DFT-r2SCAN gives CoInSc₂(110) surface in P4/mmm (8.9 Å film) a work function of 3.9 eV.
DFT (LDA) predicts that a Si atom occupying an In lattice site (site 1 of 2) in In₃Sc₁₂Sn in P4/mmm (1 in 6) (remark: doubtful: the average over energy may be far from the value at the Fermi level itself, and can even change the other way) has a density of states within about 0.4 eV of the Fermi level of 1.478 states/eV per atom.
HSE03 predicts that LiY₃ in P6₃/mmc has a volume of 31 Å³ per atom.
DFT-HSE06 gives BaBeHP(11-20) surface in P3m1 (9.9 Å film) an electron affinity of 1.9 eV.
DFT-r2SCAN predicts that the (11-20) surface of Cd5SSeTe3 in R3m (6.7 Å film) has a calculated band gap of 1.9 eV.
optPBE-vdW predicts that a (101)-cut slab of CuIn₄Ni (about 7 Å thick ({111} on the underlying cubic axes)) has a density of states within about 0.2 eV of the Fermi level of 0.494 states/eV per atom.
DFT (LDA) predicts that a (110)-cut slab of In₂LaY₃ (about 9 Å thick ({10-10} on the underlying hexagonal axes)) has a density of states within about 0.2 eV of the Fermi level of 1.038 states/eV per atom.
DFT (LDA) predicts that an isolated sheet of Cd₂Cl₆Mg in C2/m (3 layers) has an electron affinity of 4.5 eV.
r²SCAN+SOC gives the (110) surface of Mg4IrCu in P4/mmm (9.1 Å film) (remark: doubtful: it includes the strain energy of another functional's geometry) a surface energy of 1.3 J/m².
r²SCAN-L predicts that La3Rh9B2Ge in P-3m1 has a density of states within about 0.4 eV of the Fermi level of 0.579 states/eV per atom.
PET-OMat-S (machine-learned potential) predicts that La substituting for Sr in SrY3Zn4 in P4/mmm (1 in 4) has a substitution energy of -0.4 eV.
DFT-PBEsol predicts that a (10-10) film of LiTl2TiCl6 (about 12 Å thick (on the ordered crystal's own axes)) has a calculated band gap of 0.0 eV.